Simulation summary

With DFT-r2SCAN, we obtain for Ni<sub>3</sub>Pt<sub>4</sub>Mo (I4/mmm) (at 3 GPa) a density of electronic states g(E) within roughly 0.2 eV on either side of the Fermi level of 1.262 states/eV per atom.
With DFT-r2SCAN, we obtain for Nb<sub>2</sub>La<sub>5</sub>O<sub>12</sub> (C2/m) (uniaxial strain ∥ [100]: +0.75%) a volume per atom of 15.6 Å³/atom.
Calculations on Li2BaSnSTeSe2 (Cm) with HSEsol yield a calculated smallest direct gap of 2.210 eV.
With DFT-r2SCAN, we obtain for Pt<sub>6</sub>Ru<sub>2</sub>Cr (C2/m) (remark: not the ground state; doubtful) a mass density of 17.77 g cm⁻³, a ⟨d<sub>NN</sub>⟩ of 2.676 angstrom, a unit-cell edge length a of 14.24 angstrom, a lattice constant b of 2.754 angstrom, a unit cell dimension c of 6.944 angstrom and a lattice parameter β (conventional cell) of 102.2 °.